PET-MAD-S 1.6 (machine-learned potential) predicts that ZnCd3Ge2Pb2As8 (C2, #5) has an isotropic aggregate V_S of 2.042 km/s and a Debye temperature (elastic) of 227.3 K. SCAN+rVV10 gives YTi2Ga2 (I4/mmm) a density of electronic states g(E) within roughly 0.2 eV on either side of the Fermi level of 0.705 states/eV per atom, a DOS spin polarization near E_F of 11.61 % and a largest on-site spin moment of 0.842 μB. rev-vdW-DF2 gives Bi4Te4SO (P2/m) a formation enthalpy of -0.37 eV atom⁻¹. mBEEF predicts that neutral antisite C on the Si sublattice (C_Si) (site 11 of 11) in Ge4Si11C (Cm, #8) (32-atom cell) has a density of electronic states g(E) within roughly 0.4 eV on either side of the Fermi level of 0.035 states/eV per atom.